Computed values

With PBE0-D3(BJ), we obtain for the gas-phase reaction Si2Cl6 + H2O → SiCl3(OH) + SiHCl3 an imaginary frequency of the transition state (absolute value) of 727 cm⁻¹, an O-H distance of the breaking bond at the TS of 1.077 Å, a length of the cleaving Si-Si bond at the saddle point of 2.912 Å, a d(Si-H) of the forming bond in the transition state of 2.004 Å and a d(Si-O) of the forming bond in the transition state of 1.774 Å.
With PBE0-D3(BJ), we obtain for the gas-phase reaction Te(OMe)2 + H2O → Te(OH)(OMe) + MeOH an imaginary frequency of the transition state (absolute value) of 304 cm⁻¹, an O-H distance of the breaking bond at the TS of 1.410 Å, a Te-O distance of the breaking bond at the TS of 2.178 Å, a d(O-H) of the forming bond in the transition state of 1.064 Å and a d(Te-O) of the forming bond in the transition state of 2.215 Å.